crystal	space group	functional	result
O6PaRb8	R-3	r²SCAN+rVV10	electrons per atom (filled shells, O 2p) 5.1; band centre from the Fermi level (filled shells, O 2p) -1.84 eV
Bi2O5Te	P2_1/c	r²SCAN	mean Bader basin volume (Bi) 19.6 Å³; mean Bader basin volume (Te) 18.4 Å³; mean Bader basin volume (O) 15.3 Å³
BaWO4	Cmcm	r²SCAN	nearest neighbours (W–O) 1.80 Å; nearest neighbours (Ba–O) 2.66 Å
Sr6Bi2O11	P1	r²SCAN	elastic constant (C24) 5.3 GPa; elastic constant (C25) 2.2 GPa; elastic constant (C26) 5.5 GPa; elastic constant (C34) -3.0 GPa; elastic constant (C35) -3.0 GPa; elastic constant (C36) -0.5 GPa
Mg2PPd8	P4/mmm	r²SCAN	unscreened plasma energy of free electrons 4.50 eV; least unscreened plasma energy over polarisations 4.27 eV; plasmonic quality −ε1/ε2 at 633 nm 0.31; sunlight absorbed by an opaque piece 38 %; daylight through a 10 nm film 23 %; width of hyperbolic range 0.00 eV
CsKTlSb	Amm2	r²SCAN+rVV10	quadrupole coupling size (K) 2.38 MHz; highest NQR line (K) 1.22 MHz; field gradient Vzz (Tl) 66.8 ×10²¹ V/m²; field gradient's asymmetry (Tl) 0.21; field gradient Vzz (Sb) 7.80 ×10²¹ V/m²; field gradient's asymmetry (Sb) 0.14
Cr4LaO12Y3	Pm	HSE06	computed band gap 4.39 eV
CaCl2	Pbcn	r²SCAN+rVV10	distance to the next valence band 0.00 eV
Cs2Hg2NpSe5	P2/c	r²SCAN+rVV10	electrons per atom (filled shells, Cs 5p) 6.0; band centre from the valence band top (filled shells, Cs 5p) -8.13 eV; electrons per atom (filled shells, Hg 5d) 9.9; band centre from the valence band top (filled shells, Hg 5d) -6.47 eV; electrons per atom (filled shells, Np 6d) 2.3; electrons per atom (filled shells, Np 5f) 4.0
Cu2RhZn4	Cmmm	r²SCAN	nearest neighbours (Cu–Zn) 2.51 Å; nearest neighbours (Rh–Zn) 2.53 Å
LaSbO4	P21/c	r²SCAN	electrons per atom (filled shells, La 5d) 1.0; band centre from the valence band top (filled shells, La 5d) -2.13 eV; electrons per atom (filled shells, La 4f) 0.2; band centre from the valence band top (filled shells, La 4f) -1.17 eV; electrons per atom (filled shells, Sb 5s) 0.7; band centre from the valence band top (filled shells, Sb 5s) -7.44 eV
Cr2Ni3O24P6Ti	R3	r²SCAN+U	net moment 0.06 μB/atom
C24H34CoN2O10	P-1	r²SCAN+rVV10	electrons per atom (filled shells, N 2p) 3.2; band centre from the valence band top (filled shells, N 2p) -4.96 eV; electrons per atom (filled shells, H 1s) 0.6; band centre from the valence band top (filled shells, H 1s) -6.22 eV; electrons per atom (filled shells, Co 3d) 7.2; band centre from the valence band top (filled shells, Co 3d) -1.68 eV
ordered ZnGeAs1.5P0.5	C2	r²SCAN	quadrupole coupling size (Ge) 1.97 MHz; highest NQR line (Ge) 0.314 MHz; field gradient Vzz (P) -7.12 ×10²¹ V/m²; field gradient's asymmetry (P) 0.81
AgAlZr	Pnma	r²SCAN	field gradient Vzz (Al) 1.33 ×10²¹ V/m²; field gradient's asymmetry (Al) 0.04; quadrupole coupling size (Al) 4.71 MHz; highest NQR line (Al) 1.41 MHz
CaPPd3	P4/nmm	r²SCAN	permittivity at 633 nm (ε1) 1.1; permittivity at 633 nm (ε2) 18